Q: What does r2SCAN+rVV10+SOC give for YCuGa5 (P4/mmm)?
A: The calculated band gap is 0.00 eV.

Task: estimate the PBE0 result for Al3B2As5 (Imm2) (-3% biaxial strain in the (100) plane).
Answer: calculated band gap 1.92 eV

Task: estimate the HSE06 result for ilmenite-type sodium niobate (+1% biaxial strain in the (0001) plane).
Answer: calculated band gap 5.59 eV
Experiment gives unstrained NaNbO3 (orthorhombic perovskite, Pbcm) a band gap of 3.45 eV.

Task: estimate the TM result for VS2 (R-3m) (+0.8% biaxial strain in the (0001) plane).
Answer: calculated band gap 0.00 eV